clean amorphous InGaZnO4 with adsorbed HF, coverage 0.86 per nm², intact by ωB97M-V//r²SCAN+rVV10 (remark: not checked against measurements; one small patch, and a learned potential made the glass; at best metastable, as a reacted form is lower in r2SCAN+rVV10) -> adsorption energy, defined as E(adsorbate/surface) − E(surface) − E(free adsorbate) -0.77 eV
benzene adsorbed on α-cristobalite SiO2(101) with 2.4 OSiMe3 and 2.4 OH per nm², coverage 0.61 per nm², intact by ωB97M-V//r²SCAN+rVV10 (remark: not checked against measurements; one of several forms of this termination) -> adsorption energy, defined as E(adsorbate/surface) − E(surface) − E(free adsorbate) -0.55 eV
β-Si3N4(0001) with 6.0 F and 6.0 NH per nm² and adsorbed Mo(CO)6, coverage 0.67 per nm², intact by rev-vdW-DF2//r²SCAN+rVV10 (remark: not checked against measurements) -> adsorption energy, defined as E(adsorbate/surface) − E(surface) − E(free adsorbate) -0.42 eV
CH3I(ads) on Ru(0001) by optB88-vdW//rev-vdW-DF2 (remark: the same calculation in rev-vdW-DF2 missed its lab check) -> energy of adsorption (negative = exothermic) -1.25 eV, reaction energy to form it from the gases CH4, HI and H2 -0.62 eV
clean amorphous Al2O3 with adsorbed TiCl4, coverage 0.90 per nm², intact by r²SCAN+rVV10 (remark: not checked against measurements; one small patch, and a learned potential made the glass; at best metastable, as a reacted form is lower in r2SCAN+rVV10) -> adsorption energy, defined as E(adsorbate/surface) − E(surface) − E(free adsorbate) -2.50 eV
H2S adsorption on Si(100)-2×1 with a single Cl on each atom of every dimer, coverage 0.85 per nm², intact by rev-vdW-DF2//r²SCAN+rVV10 (remark: not checked against measurements) -> adsorption energy, defined as E(adsorbate/surface) − E(surface) − E(free adsorbate) -0.14 eV
MeOH adsorbed on aminated monoclinic HfO2(001), with 3.8 bridging NH2 and 3.8 bridging OH per nm², coverage 0.95 per nm², intact by rev-vdW-DF2//r²SCAN+rVV10 (remark: not checked against measurements; the surface is metastable, as it has a lower form) -> adsorption energy, defined as E(adsorbate/surface) − E(surface) − E(free adsorbate) -0.88 eV
adsorbed HCN on Co/Si-terminated CoSi2(110) by rev-vdW-DF2 (remark: this method missed its lab check) -> energy of adsorption (negative = exothermic) -1.46 eV, reaction energy to form it from the gases CH4, NH3 and H2 1.75 eV
BI3(ads) on Mo(111) by RPBE//rev-vdW-DF2 (remark: the same calculation in rev-vdW-DF2 missed its lab check) -> energy of adsorption (negative = exothermic) -0.92 eV, reaction energy to form it from the gases HI, BH3 and H2 -2.39 eV
ClF3 adsorbed on 4H-SiC(0001), with one H on each top Si atom, coverage 1.02 per nm², intact by HSE06-D3//r²SCAN+rVV10 (remark: not checked against measurements; at best metastable, as a reacted form is lower in r2SCAN+rVV10) -> adsorption energy, defined as E(adsorbate/surface) − E(surface) − E(free adsorbate) -0.23 eV
Ir(CH2CHCH2)3(ads) on Ir(111) by r²SCAN+rVV10//rev-vdW-DF2 (remark: the same calculation in rev-vdW-DF2 missed its lab check) -> energy of adsorption (negative = exothermic) -1.71 eV, formation energy relative to Ir(s), CH4(g) and H2(g) 10.11 eV
Al(C2H5)2Cl adsorbed on Al/Rh-terminated RhAl(110) by RPBE//rev-vdW-DF2 (remark: the same calculation in rev-vdW-DF2 missed its lab check) -> energy of adsorption (negative = exothermic) -0.45 eV, formation energy relative to Al(s), CH4(g), HCl(g) and H2(g) 1.69 eV